Simulation summary

1. O vacancy with added H near the interface of SiO2 on Si0.75Ge0.25(001) strained to Si, 0.4 Å into the amorphous SiO2 from interface 1: DFT (r2SCAN) (remark: one site in one model; shallow levels aren't counted; its depth differs with its charge) stable charge with the Fermi level at the VBM of Si0.75Ge0.25 1 e, stable charge with the Fermi level at the CBM of Si0.75Ge0.25 0.00 e
2. In on Si's site near the interface of pseudomorphic Si0.75Ge0.25 on Si(001), 3.4 Å into the Si0.75Ge0.25 from interface 1: HISS (remark: one site in one model; shallow levels aren't counted) stable charge with the Fermi level at the VBM of Si0.75Ge0.25 0.00 e, stable charge with the Fermi level at the CBM of Si0.75Ge0.25 -1 e